DFT results

With DFT-PBEsol, we obtain for KBa2BiO5 in Immm a Hill shear modulus of 25.82 GPa, a Hill-averaged Young's modulus of 69.51 GPa, a VRH Poisson's ratio of 0.346, a polycrystalline P-wave velocity of 4.278 km/s and a S-wave velocity of the polycrystalline material of 2.075 km/s.
Measurements on Bi2Se3 (R-3m) find a band gap of 0.27 eV (tetradymite, 298 K). With GW (G0W0 from r2SCAN), we obtain for alpha-Bi2Se3 a calculated widest DOS gap near the Fermi level E_F of 0.691 eV and a calculated energy separation between the highest filled and lowest empty states of 0.691 eV.
Calculations on In_Ga in intermetallic Mn2Zn5Ga in Pbam (1/4 substitution) with BEEF-vdW (remark: doubtful: it includes the strain energy of another functional's geometry) yield a substitution energy E_sub of 0.78 eV.
Calculations on Pd_Ta (site 2 of 2) in TaSe3 (tantalum selenide) in P21/m (1/8 substitution) with PBEsol+DMFT yield a largest long-lived d-shell local moment in the paramagnetic state of 0.031 Bohr magnetons and a max. d-shell μ_inst of 0.903 Bohr magnetons.
Calculations on Sr3CuPtO6 (strontium copper platinum oxide) in C2/c with PBEsol+U (remark: not the ground state) yield a calculated widest DOS gap near the Fermi level E_F of 1.558 eV and a calculated energy separation between the highest filled and lowest empty states of 0.000 eV.
With DFT (r2SCAN), we obtain for Sc5Ag4Cd in P4/mmm a volume per atom of 20.4 A^3/atom.
With hybrid DFT (HSE06), we obtain for Bi_Ge (5-fold site) in La3Pd4Ge4 (lanthanum palladium germanide) in C2/m (1/12 substitution) a substitution energy E_sub of 0.46 eV.
Calculations on the (110) surface of LaRhP in I41md (4.3 Å film) with hybrid DFT (HSE06) (remark: doubtful: it includes the strain energy of another functional's geometry) yield a surface energy γ of 1.13 J m-2.
Calculations on intermetallic Ti7Rh(010) in Immm (11.2 Å thin film) with DFT-PBEsol yield a workfunction of 4.41 eV.
With hybrid DFT (HSE06), we obtain for Mg3ZnCd2Se3Te3 in Cm a volume per atom of 29.8 A^3/atom.
With vdW-DF3-opt1, we obtain for Y2CSe in R-3m a volume per atom of 19.6 A^3/atom.
With DFT-PBEsol, we obtain for intermetallic Cu3Sn(10-10) in P63/mmc (14.3 Å thin film) a mean density of states in a window of roughly ±0.2 eV centred on E_F of 0.370 states/eV per atom.
Calculations on the (11-20) surface of Ta2Nb2CN in P3m1 (4.7 Å film) with DFT (r2SCAN) yield a workfunction of 3.49 eV.
Calculations on Sc_V (site 1 of 3) in V5S8 (vanadium sulfide) in C2/m (1/10 substitution) with PBEsol+DMFT yield a largest long-lived d-shell local moment in the paramagnetic state of 2.031 Bohr magnetons and a max. d-shell μ_inst of 2.446 Bohr magnetons.
Calculations on Al_Zn^× in intermetallic BaZnGa2Al in I-4m2 (periodic cell with 25 atoms) with DFT-PBEsol yield a mean density of states in a window of roughly ±0.4 eV centred on E_F of 0.301 states/eV per atom.
Calculations on a (010) film of AgCo2NiF8 (about 10 Å thick (on the ordered crystal's own axes)) with hybrid DFT (HSE06) (remark: not the ground state) yield a workfunction of 7.04 eV.